Simulation summary

With PBE+U, we obtain for Na$_2$CoSnO$_4$ in Pc a largest local spin magnetic moment μ$_{spin}$ of 2.680 μB.

With DFT (PBEsol), we obtain for cubic europium titanate (-1.2% (110) biaxial strain) a largest local spin magnetic moment μ$_{spin}$ of 6.489 μB, a strain energy of 4.141 meV atom⁻¹ and a mean in-plane stress σ$_∥$ (positive = tensile) of -4.576 GPa.

Calculations on MnCu$_4$Zn in P6$_3$mc with DFT (PBE) yield a largest local spin magnetic moment μ$_{spin}$ of 3.810 μB.

Calculations on Na2FeVF7 in Ima2 with DFT (r2SCAN) yield a largest local spin magnetic moment μ$_{spin}$ of 3.830 μB.